Calculated properties

PBE gives BaPbSe2 (No. 123) (remark: doubtful: the cell and its end members may not have kept one structure) a mixing energy relative to BaSe and PbSe in the Fm-3m structure of 22.99 meV atom⁻¹.